Compound & Symmetry & experiment & Method & Remark & Enthalpy of formation [eV per atom] \\
\hline
tetragonal In$_2$ZnSc & #123 & - & r²SCAN & - & -0.39 \\
K2Mg2SbBi & I-4m2 & - & GGA-PBEsol & - & -0.54 \\
trigonal Pt$_2$NbSSe$_5$ & #156 & - & rev-vdW-DF2 & - & -0.54 \\
hexagonal Ni$_5$Ta & #189 & - & r²SCAN & - & -0.18 \\
hexagonal In$_3$Cu$_2$Ti$_3$ & #189 & - & rVV10 & - & -0.10 \\
tetragonal NiTi$_7$ & #139 & - & HSE & doubtful: it includes the strain energy of another functional's geometry & 0.07 \\
Ag2HgGeS2Se2 & Fmm2 & - & mBEEF & doubtful: it includes the strain energy of another functional's geometry & -0.24 \\
monoclinic TiHf$_2$Te$_6$ & #12 & - & MS-PBEl & doubtful: it includes the strain energy of another functional's geometry & -0.79 \\
monoclinic ordered Cu2SnSe0.5S0.5Te2 & #8 & - & PET-OMAD-S (machine-learned potential) & - & -0.15 \\
trigonal Pb$_2$Sn$_3$Si$_3$ & #156 & - & r²SCAN & - & 0.27 \\
orthorhombic IrLaSi$_2$ & #63 & - & HSE & doubtful: it includes the strain energy of another functional's geometry & -1.06 \\
chalcopyrite SnCdAs$_2$ & #122 & formation enthalpy = -60.7 kJ/mol & HSE & - & -0.21 \\